Calculated properties

CuKCs4O2Se in P4/mmm, no. 123; DFT (PBEsol) (remark: without LO-TO splitting); highest phonon wavenumber at q = 0 (without LO–TO splitting): 617 cm-1
AlInZn in P4/nmm, no. 129; r2SCAN meta-GGA (remark: without LO-TO splitting); highest phonon wavenumber at q = 0 (without LO–TO splitting): 272 cm-1
Sn3In in I4/mmm, no. 139; MACE-MPA-0 (machine-learned potential) (remark: without LO-TO splitting); highest phonon wavenumber at q = 0 (without LO–TO splitting): 96 cm-1
ordered W0.5Mo0.5 in Cmmm, no. 65; r2SCAN meta-GGA (remark: without LO-TO splitting); highest phonon wavenumber at q = 0 (without LO–TO splitting): 251 cm-1
Cs2YbCl4 in I4/mmm, +1.5% biaxial strain in the (001) plane, other dimensions held; HSE06 hybrid DFT (remark: without LO-TO splitting); highest phonon wavenumber at q = 0 (without LO–TO splitting): 206 cm-1
K2YBiS4 in P2/m, +0.75% uniaxial strain along [100]; DFT (PBEsol) (remark: without LO-TO splitting); highest phonon wavenumber at q = 0 (without LO–TO splitting): 262 cm-1
CdMn3N in Pm-3m, no. 221, keeping the Mn3ZnN lattice; HSE06 hybrid DFT (remark: without LO-TO splitting); highest phonon wavenumber at q = 0 (without LO–TO splitting): 597 cm-1
Cd3STe2 in Imm2, no. 44, (001)-plane biaxial strain: -2%; AM05 (remark: without LO-TO splitting); highest phonon wavenumber at q = 0 (without LO–TO splitting): 279 cm-1
CsAlSe3 in Cc, -0.8% biaxial strain in the (001) plane; r2SCAN meta-GGA (remark: without LO-TO splitting); highest phonon wavenumber at q = 0 (without LO–TO splitting): 406 cm-1
TaAu in P4/nmm, +1.2% uniaxial strain along [100]; DFT (PBEsol) (remark: without LO-TO splitting); highest phonon wavenumber at q = 0 (without LO–TO splitting): 183 cm-1
CuNb5 in P4/mmm, no. 123; r2SCAN meta-GGA (remark: without LO-TO splitting); highest phonon wavenumber at q = 0 (without LO–TO splitting): 226 cm-1
Zr4CN in Cmmm, +2% biaxial strain in the (010) plane; HSE06 hybrid DFT (remark: without LO-TO splitting); highest phonon wavenumber at q = 0 (without LO–TO splitting): 603 cm-1
TeSbI in P3m1, no. 156; r2SCAN+D3(BJ) (remark: without LO-TO splitting); highest phonon wavenumber at q = 0 (without LO–TO splitting): 181 cm-1
InKSe2 in P-3m1, no. 164; rev-vdW-DF2 (remark: without LO-TO splitting); highest phonon wavenumber at q = 0 (without LO–TO splitting): 191 cm-1
SnHf3H in Pm-3m, no. 221; DFT (PBEsol) (remark: without LO-TO splitting); highest phonon wavenumber at q = 0 (without LO–TO splitting): 886 cm-1
L12 TiPd3 in Pm-3m, +1% biaxial strain in the (001) plane; WC (remark: without LO-TO splitting); highest phonon wavenumber at q = 0 (without LO–TO splitting): 226 cm-1
A15 trivanadium silicide in Pm-3n, no. 223; r2SCAN meta-GGA (remark: without LO-TO splitting); highest phonon wavenumber at q = 0 (without LO–TO splitting): 351 cm-1
boron(III) chloride (BCl3) in P6_3/m, no. 176, external pressure of 2 GPa; rVV10 (remark: without LO-TO splitting); highest phonon wavenumber at q = 0 (without LO–TO splitting): 893 cm-1
SrSbH in R3m, no. 160; PBEsol+D3 (remark: without LO-TO splitting); highest phonon wavenumber at q = 0 (without LO–TO splitting): 1603 cm-1
L12 SnPt3, (001)-plane biaxial strain: +1%; PET-OMat-S (machine-learned potential) (remark: without LO-TO splitting); highest phonon wavenumber at q = 0 (without LO–TO splitting): 166 cm-1
Lu3CuO6 in P-1, +1% uniaxial strain along [100]; DFT (PBEsol) (remark: without LO-TO splitting); highest phonon wavenumber at q = 0 (without LO–TO splitting): 631 cm-1
Y2AgAsTe2 in I-4m2, no. 119, keeping the AgIn2AsTe2 lattice; HSE06 hybrid DFT (remark: without LO-TO splitting); highest phonon wavenumber at q = 0 (without LO–TO splitting): 236 cm-1
B3 magnesium telluride; r2SCAN meta-GGA (remark: without LO-TO splitting); highest phonon wavenumber at q = 0 (without LO–TO splitting): 238 cm-1; vs measured: MgTe (phase not stated): zone-centre TO phonon 235 cm⁻¹ (300 K, Raman spectroscopy)
Au8MnTiSc2 in I4/mmm, no. 139; r2SCAN meta-GGA (remark: without LO-TO splitting); highest phonon wavenumber at q = 0 (without LO–TO splitting): 249 cm-1